First-principles data

Sr5LaTe6 in C2/m by r2SCAN+rVV10 -> theoretical band gap 0.00 eV
AgPt4 in #166 by r²SCAN -> theoretical band gap 0.00 eV
As7Cs2Na in #14 by HSE -> theoretical band gap 2.13 eV
F3Sn in #225 by HSE -> theoretical band gap 4.13 eV
Cu2InTb2 in #127 by r²SCAN (remark: 4f levels left out) -> theoretical band gap 0.00 eV
ZnIn2SnO6 in R3 by GW (G0W0 from r2SCAN) -> theoretical band gap 3.32 eV
Ba2O6PoY in #148 by HSE -> theoretical band gap 0.19 eV
CsPO2S in P21/c by r²SCAN -> theoretical band gap 4.89 eV
CdKNaO2 in #15 by HSE -> theoretical band gap 2.53 eV
N2Sc4SnZn in #187 by r²SCAN -> theoretical band gap 0.00 eV
Bi3Cl7Po in #156 by HSE -> theoretical band gap 2.89 eV
H6IrPbRb in #156 by HSE -> theoretical band gap 2.84 eV
AlNi2O7Sr2Y in #46 by HSE -> theoretical band gap 2.77 eV
CaGa6Te10 in #5 by HSE -> theoretical band gap 1.67 eV
CdF4 in #12 by HSE -> theoretical band gap 5.18 eV
Cl9Ge2PbRb3 in #164 by r2SCAN+rVV10 -> theoretical band gap 1.25 eV